Computed values

crystal, case, functional, remark, "change in adsorbate binding energy from the clean surface (positive = weakened, negative = strengthened) [eV]"
SiH3 adsorbed on Ni/Si-terminated NiSi(111) precovered with 0.6 iPr-dad per nm², "1.54 nm² cell, iPr-dad: 1,4-diisopropyl-1,4-diazabutadiene", optB88-vdW//rev-vdW-DF2, the same calculation in rev-vdW-DF2 missed its lab check on clean surfaces; the clean surface's cell may differ in width, -0.06
Ru(EtCp)2 adsorbed on Ru(0001) precovered with 7.5 NH per nm², in-plane cell area 1.59 nm², r²SCAN+rVV10//rev-vdW-DF2, the same calculation in rev-vdW-DF2 missed its lab check on clean surfaces; it binds differently on the clean surface, 0.51
Mo((CH3)3CN)2(N(CH3)2)2 adsorbed on Mo(110) precovered with 24.0 B per nm², in-plane cell area 1.75 nm², RPBE//rev-vdW-DF2, the same calculation in rev-vdW-DF2 missed its lab check on clean surfaces; the search may have missed a lower arrangement of the layer; it binds differently on the clean surface, -0.61
Al(CH3)3 adsorbed on the Al-terminated (001) face of θ-CuAl2 after chlorine preadsorption to 5.5 atoms per nm², in-plane cell area 1.46 nm², optB88-vdW//rev-vdW-DF2, "the same calculation in rev-vdW-DF2 missed its lab check on clean surfaces; the surface itself rearranges; the layer rearranges into a higher form than its reference, and a lower one may exist; it binds differently on the clean surface", 0.07
Rh(C2H4)2(acac) adsorbed on Rh(211) precovered with 11.2 B per nm², "1.78 nm² cell, acac: acetylacetonate", rev-vdW-DF2, this method missed its lab check on clean surfaces; it binds differently on the clean surface, 0.02
"SiF on Si-precovered (17.6 nm⁻²), Si-terminated C54-TiSi2(111)", in-plane cell area 1.36 nm², RPBE//rev-vdW-DF2, the same calculation in rev-vdW-DF2 missed its lab check on clean surfaces; the surface itself rearranges; the layer rearranges into a lower form than its reference; an adsorbed state may be short-lived; the layer has a lower arrangement that the search missed; the search may have missed a lower arrangement of the layer, -0.49
H(ads) on CoSi(100) with mixed Co–Si termination and 14.1 Si(ads) per nm² already present, in-plane cell area 1.56 nm², RPBE//rev-vdW-DF2, the same calculation in rev-vdW-DF2 missed its lab check on clean surfaces; the clean surface's cell may differ in width, -0.27
NH3 adsorbed on Ir(111) precovered with 1.9 acac per nm², "1.61 nm² cell, acac: acetylacetonate", rev-vdW-DF2, this method missed its lab check on clean surfaces; the clean surface's cell may differ in width, -0.10
"adsorbed PF3 on tetragonal MoSi2(112) (Si termination, Si precoverage 15.7 nm⁻²)", in-plane cell area 1.65 nm², rev-vdW-DF2, this method missed its lab check on clean surfaces; the search may have missed a lower arrangement of the layer; the layer is metastable; the clean surface's cell may differ in width, -0.03
PF3* on Al/Ni-terminated NiAl(110) precovered with 4.9 Al(CH3)/nm², in-plane cell area 1.64 nm², optB88-vdW//rev-vdW-DF2, the same calculation in rev-vdW-DF2 missed its lab check on clean surfaces; the clean surface's cell may differ in width, -0.11